Q: What does r²SCAN give for monoclinic BiInGeO$_{5}$ (space group No. 15)?
A: The splitting of the top two valence bands is 0.00 eV.

Q: What does r2SCAN+rVV10 give for orthorhombic CsPtNpS$_{3}$ (space group No. 63)?
A: The transport spin polarization is 21 %.

Task: estimate the r2SCAN+U+rVV10 result for triclinic C$_{16}$H$_{20}$MnN$_{2}$O$_{18}$ (space group No. 2).
Answer: Curie temperature 0.098 K, mean-field estimate of the ordering temperature 0.17 K, asymptotic Curie temperature 0.17 K and energy width of the spin-wave spectrum 0.036 meV

Task: estimate the r²SCAN result for tetragonal Au$_{2}$PtIn (space group No. 123).
Answer: unscreened plasma frequency 6.61 eV, √⟨v_F²⟩ 7.56 ×10⁵ m/s, product of resistivity and mean free path 9.70 ×10⁻¹⁶ Ω m², minimum plasma energy ħω_p 5.57 eV, max. plasma freq. 7.08 eV and ρλ along the most favorable axis 9.34 ×10⁻¹⁶ Ω m²